Computed values

Calculations on a Ga atom (bonded to 4 O; 3.49 Å from the defect) at interstitial H (charge -1; as H on metal; nearest metals In at 1.9 Å, In at 2.0 Å, Ga at 2.7 Å, Ga at 2.8 Å and Zn at 3.0 Å) in amorphous InGaZnO₄ generated with a cooling rate of 3 K/ps with r²SCAN (remark: not checked against measurements; a learned potential made the glass; usually not the lowest form at this charge; without the cell's charged background, about 0.2 eV higher per unit of positive charge; with the core hole its sign may differ) yield a Ga 1s binding energy shift without final-state effects, relative to the Ga average in the defect-free film of -0.34 eV and a Ga 1s binding energy shift in the initial-state approximation, relative to the same atom without the defect of -0.05 eV.